Computed values

Al₃InP₂SbAs (Amm2) by DFT-r2SCAN -> electron effective mass m* 0.29 m₀